First-principles data

r2SCAN+SOC gives a neutral Ba vacancy (16-fold site) in Al5Ba4GaSr (space group P-6m2) (44-atom cell) a density of states N(E) averaged over approximately EF ± 0.4 eV of 0.643 states/eV per atom.
DFT-PBEsol gives a neutral Al vacancy (site 1 of 2) in LaY5Al4 (space group P4/mmm) (40-atom cell, from the pure elements) an energy of formation of 1.41 eV.
DFT (r2SCAN) predicts that HfN4Sc4 (space group R-3m) has a density of states N(E) averaged over approximately EF ± 0.4 eV of 0.351 states/eV per atom.
DFT (r2SCAN) predicts that a Si dopant on an Al site (site 1 of 6) in Al6As7In2Sb (space group P3m1) (1 in 18) has a calculated energy of the lowest unoccupied state relative to the highest occupied state of 0.000 eV.